crystal & symmetry & system & method & remark & E$_a$ for diffusion, equilibrium c$_v$ [eV] & diffusion activation energy at constant vacancy concentration [eV] \\
\hline
Rh & Fm-3m & Ir migration by the vacancy mechanism, on Rh's site, paired with a vacancy of Rh & RPBE on r2SCAN geometries & the same calculation in r2SCAN missed its lab check on differences between solutes & 3.83 & 2.07 \\